r2SCAN+D3(BJ) run on Ca2CuO2Br2 (space group I4/mmm), sheet, 1 layer finished: calculated bandgap energy = 0.0 eV
WC+SOC run on CoSBr (space group Pmmn) finished: calculated bandgap energy = 0.0 eV